Computed values

[DFT-PBEsol] rhombohedral CaSbF6 (space group R-3), (10-10) face, 8.7 Å film: electron work function = 6.0 eV